## L10 MnAl, point defect Ag_Mn, 1 in every 16 substituted
DFT-r2SCAN results
unit-cell edge length a: 2.724 angstrom
length of lattice vector c: 3.681 angstrom
mean dopant-site bond length (CN = 12): 2.735 angstrom
relative change in mean atomic volume: 1.828 %

## Pd2CuSn4 [R-3m, rhombohedral], (10-11) slab, film 7.4 angstroms in thickness
PET-OMat-S (machine-learned potential) results
surface formation energy: 0.6 J/m^2